cubic PbVO3 in Pm-3m, no spin; r2SCAN (remark: doubtful: it includes the strain energy of another functional's geometry); total energy referenced to the ferromagnetically initialised calculation 122.2 meV per V atom
Mg2VO4 in Fd-3m, spins alternating (001) planes; LAK (remark: doubtful: it includes the strain energy of another functional's geometry); total energy referenced to the ferromagnetically initialised calculation 34.83 meV per V atom
VAlO₃ in R3c, No. 161, non-spin-polarized; r2SCAN (remark: doubtful: it includes the strain energy of another functional's geometry); total energy referenced to the ferromagnetically initialised calculation 1179 meV per V atom
WVSe₄ in P2₁/c, No. 14, non-spin-polarized; r²SCAN+rVV10 (remark: doubtful: it includes the strain energy of another functional's geometry); total energy referenced to the ferromagnetically initialised calculation 340.1 meV per V atom